Calculations on a Zn atom (bonded to 4 O and 1 H; to 4 O without the defect; 2.01 Å from the defect) at an O vacancy holding one H (charge -1; as H on metal; the missing O was bonded to 1 Ga and 3 Zn; nearest metals Zn at 1.6 Å, Zn at 1.8 Å, Ga at 1.9 Å, Zn at 2.0 Å and In at 3.4 Å) in amorphous form of InGaZnO4 with LAK on r2SCAN geometries (remark: such values missed their lab check; a learned potential made the glass; metals trap two of the electrons, and in HSE06 such forms are almost never as stable as charge +1; the sign means little, as η is near 1) yield a C_Q(⁶⁷Zn) of 21.2 MHz.
Calculations on an O atom (bonded to 3 Ga at 1.88 to 1.95 Å) in amorphous Ga-Zn mixed oxide with a molar Ga-to-Zn ratio of 5:1 (defect-free, quenched sample 3) with r2SCAN with semicore states (remark: such values missed their lab check; a learned potential made the glass) yield a nuclear quadrupole coupling constant C_Q of ¹⁷O of 4.55 MHz.
Calculations on Si-terminated NbSi2(10-12) with 5.2 I per nm² preadsorbed plus a further adsorbed I atom (1.53 nm² cell) with rev-vdW-DF2 yield a shortest I–Si bond length between adsorbate and surface of 2.55 angstrom.
Calculations on the I-covered (3.3 atoms/nm²), Al/Co-terminated CoAl(110) surface with one H adatom added (0.91 nm² cell) with RPBE//rev-vdW-DF2 (remark: the same calculation in rev-vdW-DF2 missed its lab check on clean surfaces) yield a formation energy E_f with respect to gaseous H2 of -0.69 eV and a change in E_ads with respect to the pristine surface (positive = less strongly bound) of -0.09 eV.
Calculations on Ir migration by the interstitial mechanism in Ti in P63/mmc with r2SCAN yield a magnetic moment of Ir in the lowest-energy state of 0 μ_B, a defect-induced volume change upon relaxation, lowest-energy state of 16.1 Å^3 and a closest Ir-Ti contact in the lowest-energy structure of 2.35 angstrom.
Calculations on a random distribution of Ar on the W sublattice of tungsten (W) in #229 (6.0 per 100 lattice sites) with PBEsol yield a density of 18.5 g/cc and a ΔV/V0 vs. the defect-free crystal with equal site count (uncertainty ≥ 0.5 percentage points) of 1.2 %.
With DD-PBE0 on HSE06 geometries, we obtain for Cd on the Ga site in beta-gallium oxide (charge 0, spin 1/2, on the Ga site with 6 O at a mean 2.00 Å, about C1 symmetry, nucleus: O with 2 Ga at 1.88 to 2.02 Å and 1 Cd at 2.17 Å, with the most spin) an isotropic part of the ¹⁷O hyperfine tensor of -38.3 MHz, an anisotropic ¹⁷O hyperfine coupling constant b (A∥ = a + 2b) of -85.9 MHz, an electric quadrupole interaction constant eQV_zz/h of O-17 of -9.65 MHz and a Voronoi spin population of the atom of 0.544 electrons.
Calculations on the decomposition of surface-bound CH3CH2CH2CH2 to surface-bound CH3CH2CH2CH and H on Si-terminated ZrSi2(021) (c < a < b) with harmonic transition-state theory on optB88-vdW//rev-vdW-DF2 (remark: the same calculation in rev-vdW-DF2 missed its lab check on barriers) yield a log10 of the forward rate constant in s⁻¹ at 200 °C of 3.1, a log10 of the forward rate constant in s⁻¹ at 300 °C of 4.9, a log10 of the forward rate constant in s⁻¹ at 400 °C of 6.2 and a log10 of the reverse reaction rate per site in s⁻¹ at unit coverages and 300 °C of 6.5.
Calculations on O-site F in amorphous In-Zn mixed oxide ([In]:[Zn] = 2:1) (at an O site originally bonded to Zn at 1.90 Å, In at 2.05 Å, In at 2.08 Å, Fermi level at the conduction band minimum, against ½F2 and ½O2) with HISS (remark: a learned potential made the glass; not checked against measurements; one site in one model; includes a lasting rearrangement of the glass) yield a formation energy of the defect in the +1 charge state of -1.15 eV.
Calculations on outward migration of atomic phosphorus at the silicon-terminated (110) surface of Mo3Si (1.5 P atoms/nm², from its most stable site up to 2.15 Å deep to that on the surface) with RPBE on rescaled rev-vdW-DF2 geometries (remark: not checked against measurements; a host atom moved far off its site; metastable, as a structure with a displaced host atom lies lower; the saddle leads to a state with a displaced host atom; not the effective barrier, as the route passes a lower minimum that would trap the atom) yield an energy of the saddle point relative to the starting site, without zero-point energy of 0.14 eV.
Calculations on the gas-phase reaction [Ca(Me-amd)2]2 → 2 Ca(Me-amd)2 (Me-amd: N,N'-dimethylacetamidinato) with ωB97M-V//PBE0-D3(BJ) (remark: not checked against measurements) yield a Gibbs free energy of reaction at 700 K and 1 bar of 51 kJ/mol.
With HSE06+D3(BJ), we obtain for interstitial H near the interface of amorphous Al2O3 on SnO(001) (0.2 Å into the SnO from interface 1, bonded to 1 O at charge +1, bonded to 1 Sn at charge -1) (remark: one site in one model; this method missed its lab check) a U_eff (q = 0) of -2.18 eV.